TaN [I41md] / HSE06 / calculated VBM–CBM gap 1.00 eV [expt.: TaN (ε, hexagonal B35): band gap 0 eV (a metal, no gap)]
tetragonal Ga2At3 [I41/amd], +1.5% equibiaxial strain in (110) / SCAN+rVV10 / calculated VBM–CBM gap 0.00 eV
monoclinic NaO2Cl [C2/c] / DD-r²SCANH / calculated VBM–CBM gap 6.83 eV
rhombohedral AlTe [R-3m], -1.5% equibiaxial strain in (0001) / r²SCANh / calculated VBM–CBM gap 1.73 eV